Simulation summary

When the reaction Rh(C2H4)2(Cp)* → Rh(cyclo[CCHCHCHCH])(C2H4)2* + H* on Al/Rh-terminated RhAl(110) is calculated with harmonic transition-state theory on RPBE//rev-vdW-DF2, the log10 of the backward rate constant in s⁻¹ (300 °C, per site at unit coverages) is 6.1 and the log10 of the reaction probability per collision from the gas (300 °C) is -13.3. When Al(CH$_{3}$)$_{3}$F(ads) → Al(CH$_{3}$)$_{2}$F(ads) + CH$_{3}$(ads) on Mo(321) is calculated with harmonic transition-state theory on r2SCAN+rVV10//rev-vdW-DF2 (remark: the same calculation in rev-vdW-DF2 missed its lab check on barriers; the barrier may be far too high, as the path may not begin at the reactant's lowest pose; the path may not begin at the reactant's pose), the log10 of the backward rate constant in s⁻¹ (300 °C, per site at unit coverages) is -2.5. When the elementary step SiHI$_{3}$* → SiHI$_{2}$* + I* at the Co/Si-terminated (100) surface of CoSi is calculated with harmonic transition-state theory on rev-vdW-DF2 (remark: this method missed its lab check on barriers; the barrier may be too low, as DFT didn't follow the whole path; it probably has a faster way to split), the log10 of the backward rate constant in s⁻¹ (300 °C, per site at unit coverages) is 4.7 and the log10 of the reaction probability per collision from the gas (300 °C) is 0.0. We ran harmonic transition-state theory on optB88-vdW//rev-vdW-DF2 on the reaction CO* → C* + O* on Al/Ni-terminated NiAl(110) precovered with 8.5 CO per nm² (lateral cell area: 0.94 nm²) (remark: the same calculation in rev-vdW-DF2 missed its lab check on clean surfaces' barriers; the surface itself rearranges; the barrier may be too high, as the path starts above the reactants' lowest state; the saddle has no imaginary mode on a rigid slab; the saddle is mainly another motion than the bond's breaking) and found that its log10 of the backward rate constant in s⁻¹ (300 °C, per site at unit coverages) is -4.5. When the reaction Ru(CH2CHCH2)2(cod)* → Ru(CH2CHCH2)(CH2CCH2)(cod)* + H* on Ru(0001) (cod: 1,5-cyclooctadiene) is calculated with harmonic transition-state theory on optB88-vdW//rev-vdW-DF2 (remark: the same calculation in rev-vdW-DF2 missed its lab check on barriers; a bond is so stretched that an adsorbate may be little more than its pieces; it probably has a faster way to split), the log10 of the backward rate constant in s⁻¹ (300 °C, per site at unit coverages) is -6.2. We ran harmonic transition-state theory on rev-vdW-DF2 on the elementary step CHCHCHCCH* + * → CHCCH* + C$_{2}$H$_{2}$* on Si-terminated TaSi$_{2}$(10$\bar{1}$2) (remark: this method missed its lab check on barriers; the surface itself rearranges) and found that its log10 of the backward rate constant in s⁻¹ (300 °C, per site at unit coverages) is 1.6. When the transfer of one Cl atom from SiCl$_{3}$N(C(CH$_{3}$)(NCH(CH$_{3}$)$_{2}$))(CH(CH$_{3}$)$_{2}$)* to the Si-terminated CoSi$_{2}$(111) surface, leaving SiCl$_{2}$N(C(CH$_{3}$)(NCH(CH$_{3}$)$_{2}$))(CH(CH$_{3}$)$_{2}$)* is calculated with harmonic transition-state theory on r2SCAN+rVV10//rev-vdW-DF2 (remark: the same calculation in rev-vdW-DF2 missed its lab check on barriers), the log10 of the backward rate constant in s⁻¹ (300 °C, per site at unit coverages) is -11.6 and the log10 of the reaction probability per collision from the gas (300 °C) is -12.1. We ran harmonic transition-state theory on r2SCAN+rVV10//rev-vdW-DF2 on AlH$_{3}$Br* dissociation to AlH$_{3}$* + Br* on the (110) face of the γ phase of TiAl, Al-terminated (remark: the same calculation in rev-vdW-DF2 missed its lab check on barriers; the slab's lower magnetic state isn't used) and found that its log10 of the backward rate constant in s⁻¹ (300 °C, per site at unit coverages) is 11.6.